First-principles data

We ran optB88-vdW//rev-vdW-DF2 on atomic N adsorbed on Ru/Si-terminated CsCl-type RuSi(110) precovered with 14.4 Si per nm² (0.97 nm² cell) (remark: the same calculation in rev-vdW-DF2 missed its lab check on clean surfaces; the surface itself rearranges) and found that its formation energy w.r.t. NH3(g) + H2(g) is -0.59 eV and its shift in adsorption energy vs. the clean surface (positive if weaker) is -1.27 eV.

We ran RPBE//rev-vdW-DF2 on the reaction Co(acac)3* → Co(acac)2* + acac* on Co/Si-terminated CoSi(100) precovered with 5.1 Cl per nm² (1.56 nm² cell, acac: acetylacetonate) (remark: only an estimate, as no saddle converged) and found that its transition-state level on the energy profile, with the gas-phase reactant as zero is 4.56 eV.

We ran PW6B95-D3(BJ)//ωB97X-D3(BJ) on the gas-phase addition CrO2Cl2 + NH3 → Cr(NH2O)(OH)Cl2 (remark: not checked against measurements; spin-contaminated; part of the path wasn't followed, so the barrier may be higher; one step's saddle wasn't found in DFT) and found that its ΔHTS (298 K, singlet, step 1 of 2, vs. separated reactants) is 79.6 kJ mol⁻¹.

We ran HSE06 on a Rh_In center in ordered In0.5Al0.5P (P-4m2, no. 115) (with the pure elements as reservoirs) (remark: a hybrid suits this metal reservoir poorly; not checked against measurements) and found that its formation energy with the Fermi level at midgap is 1.39 eV, its stable charge state q at midgap EF is 0.00 e, its formation energy at the VBM for charge state +2 is 0.82 eV, its formation energy at the VBM for charge state +1 is 0.83 eV, its formation energy at the VBM for charge state 0 is 1.39 eV and its formation energy at the VBM for charge state -1 is 2.57 eV.

When La on Ir's site in amorphous Ir45Ta55 (mean over sites) is calculated with PBEsol on r2SCAN geometries (remark: not checked against measurements; a learned potential made the glass; only 2 sites gave a value), the substitutional defect formation energy (bulk La and bulk Ir reservoirs) is 3.58 eV.

We ran HSE06 on a Pt_Ga center in 3C-GaP (charge -2, spin 1/2, about Cs symmetry, nucleus: P with 4 Ga at 2.35 to 2.38 Å, 5.87 Å from the atom with the most spin, mean of 4 alike) (remark: the isotropic part lacks core polarization) and found that its ³¹P A-tensor principal component of least magnitude is 42.5 MHz, its ³¹P hyperfine parameter Ayy (principal value of intermediate magnitude) is 43.2 MHz and its ³¹P principal hyperfine coupling constant (largest in magnitude) is 65.2 MHz.

When a Be_V center in AlCV2 (P63/mmc, no. 194) is calculated with optB86b-vdW on r2SCAN geometries (remark: not checked against measurements), the solution energy of Be relative to bulk Be and bulk V is 1.98 eV.

We ran r2SCAN on a nearest-neighbor H_i–La_Zr pair in ordered Hf0.5Zr0.5O2 (Pc, no. 7) (polar orthorhombic phase, Hf and Zr in alternate (001) planes, charge 0, C1 symmetry, local vibrational mode: the highest of 2, mainly a stretch of O-H) and found that its harmonic frequency is 3586 cm⁻¹, its harmonic wavenumber with deuterium substituted for the hydrogen atom of the defect is 2607 cm⁻¹ and its ¹⁸O-labelled mode wavenumber in the harmonic approximation (label replacing one ¹⁶O at 0.97 Å from the H of the defect) is 3575 cm⁻¹.